r2SCAN gives LiLa₂CuO₂S₂ (space group P4̄m2) (+1.6% biaxial strain in the (100) plane, other dimensions held) a static ε_r of 21.6. PBEsol gives TlTeS (space group P1) (+0.75% biaxial strain in the (001) plane) (remark: doubtful) a static ε_r of 56.6.